| Crystal | Symmetry | Method | Result | experimental value |
|---|---|---|---|---|
| tetragonal MgZrN2 | I41/amd, no. 141 | r²SCAN | electron effective mass m* 0.29 mₑ | - |
| monoclinic Li3ScBr6 | C2, no. 5 | r²SCAN | Debye velocity v_D 1.87 km s⁻¹; maximum speed of sound in any direction 3.49 km s⁻¹; minimum sound velocity over all directions 1.29 km s⁻¹; polycrystalline acoustic impedance 10.6 MRayl; Cahill–Watson–Pohl κ_L,min at T = 300 K 0.40 W/m·K | - |
| rhombohedral Zr2BBr2 | R-3m, no. 166 | r²SCAN | minimum over directions of the r2SCAN phonon-limited resistivity ρ at 300 K 22.06 uOhm cm | - |
| Th3P4-type La3Se4 | - | r²SCAN | ρ_calc 6.45 g/cm^3; energy above the lowest-energy combination of other phases 18 meV atom⁻¹; cohesion energy 5.43 eV/atom; total DOS at the Fermi energy 0.97 per eV per atom | - |
| tetragonal K2HgSnSe4 | I-42m, no. 121 | r2SCAN's bands fitted to HSE06's (with spin-orbit coupling) | E_g used (HSE06+SOC) 2.34 eV | - |
| ZrO2 | P42/nmc | r²SCAN | ρ_calc 6.03 g/cm^3; energy above the lowest-energy combination of other phases 27 meV atom⁻¹; cohesion energy 7.51 eV/atom | density 6.1 g/cm³ (tetragonal); ZrO2 (monoclinic, P21/c): cohesive energy 7.63 eV per atom (atomization enthalpy at 298 K, thermochemical cycle) |
| double perovskite Ba2MnWO6 | Fm-3m | r2SCAN+U | minimum optical phonon frequency at q = 0 88 cm^-1 | - |
| tetragonal SmCuIn2 (001) | I4/mmm, no. 139 | r²SCAN | E_surf 0.91 J/m2 | - |